Calculated properties

Crystal; Symmetry; Theory; B_0 [GPa]
hexagonal Mg3Y3PtPd2; P-62m; PET-OMat-S (machine-learned potential); 73